When the tetragonal SrSiAs2(1 1 0) surface in #122 (12.6 Å thick layer) is calculated with DFT-LDA (remark: doubtful: it includes the strain energy of another functional's geometry), the specific surface energy is 0.67 J m⁻².